ReSTe in F-43m, (001) surface, 15.3 Å film by HSE03 -> work function 4.8 eV
LaMnSi2(0 0 1) surface in Cmcm, 8.1 Å slab by r2SCAN (remark: doubtful: it includes the strain energy of another functional's geometry) -> surface energy 1.3 J/m2
chalcopyrite ZnGeP2 in I-42d, neutral Zn vacancy, 40 atoms per supercell by BLYP -> computed widest gap near the Fermi level 1.153 eV, computed gap between filled and empty levels 0.000 eV; vs experimental value: undoped ZnGeP2 (I-42d): band gap 2.2 eV
Cs2SnCl6(1 1 1) surface in Fm-3m, 5.8 Å slab by LDA -> mean distance to the nearest neighbour 2.659 Å, distance between the film's outermost nuclei 2.786 Å, shortest distance between two atoms 2.433 Å
ordered Si0.5Ge0.5O2(1 0 0) surface in Cmmm, 9.2 Å slab by PW91 -> computed smallest direct gap 2.318 eV
ZrTiGe2Si2 in C2 by PBEsol -> lattice constant a 5.017 Å, lattice constant b 8.575 Å, lattice constant c 5.077 Å, density 5.948 g/cm³, mean distance to the nearest neighbour 2.628 Å, β of the conventional cell 119.5 °
Cu3Au-type PtCu3 by MEAM (force field) -> volume 13 Å³/atom
NaAuF4 in I4/mcm by PBEsol (remark: doubtful) -> highest zone-centre vibration of the computed cell 575.5 cm⁻¹
TlBi2(11-20) surface in P6/mmm, 11.5 Å slab by r2SCAN -> computed band gap 0.0 eV; vs experimental value: bulk TlBi2 (P6/mmm): band gap 0 eV (a metal, no gap)
WMo2 in P-3m1 by PBEsol -> density of states within about 0.2 eV of the Fermi level 0.555 states/eV per atom, mean Fermi velocity 7.614 10⁵ m/s
SnGe3S2Te2 in Pm by PBE -> formation energy -0.2 eV/atom
HfZrCSi in Pmc21 by MACE-MPA-0 (machine-learned potential) (remark: doubtful: the cell and its end members may not have kept one structure) -> energy of mixing from Zr2CSi and Hf2CSi in the Pmc21 structure -3.658 meV/atom
SnSi3Ge4 in Cm, Ga substituting for Si (next to 3 Ge and 1 Si), 16.7% Ga by PBEsol -> lattice constant a 13.49 Å, lattice constant b 3.989 Å, lattice constant c 7.007 Å, mean distance from the doped site to its 4 nearest neighbours 2.442 Å, change in volume per atom 0.776 %
In2Al3GaN6 in Cm by PET-OMAD-S (machine-learned potential) -> volume 12 Å³/atom
ordered In0.6Al0.4P(11-20) surface in R3m, 4.0 Å slab by PBEsol -> electron affinity 3.7 eV
TiNbN2(0 0 1) surface in I41/amd, 6.4 Å slab by PBEsol -> density of states within about 0.2 eV of the Fermi level 0.550 states/eV per atom